DFT results

ωB97X-D3(BJ) predicts that the gas-phase formation of CH3SiCl(CH3)SiH3 and CH4 from SiCl(CH3)3 and SiH4 by silylation has a Si-Si distance (new bond in the first product) of 2.33 Å, a Si-Si Mayer bond order (new bond in the first product) of 0.93, a Hirshfeld partial charge on Si at the reaction center of the first product of 0.29 e, a distance between the newly bonded H and C atoms in the second product of 1.10 angstrom and a MBO(H–C) for the new bond in the second product of 1.00.
transition-state theory on HSE06-D3(BJ)//r2SCAN+rVV10 predicts that the reaction O-H* + AlBr3 → O-AlBr2* + HBr (first ligand exchange) on hydroxylated α-Al2O3(0001) surface (15.3 bridging OH nm⁻²) (surface cell area 1.37 nm²) (remark: r2SCAN+rVV10 missed its lab check on barriers; the products lie above the transition state) has a log10 of the rate coefficient in s⁻¹ for crossing the barrier out of the adsorbed state at 100 °C of -1.6, a log10 of the rate coefficient in s⁻¹ for crossing the barrier out of the adsorbed state at 200 °C of 1.5, a log10 of the rate coefficient in s⁻¹ for crossing the barrier out of the adsorbed state at 300 °C of 3.6 and a log10 of the rate coefficient in s⁻¹ for crossing the barrier out of the adsorbed state at 400 °C of 5.0.